Computed values

DFT-PBE gives Cd1 Li2 Mn3 O8 (space group No. 166) (-3% biaxial strain parallel to (11$\bar{2}$0)) a lattice strain perpendicular to the (11$\bar{2}$0) planes of 1.477 %.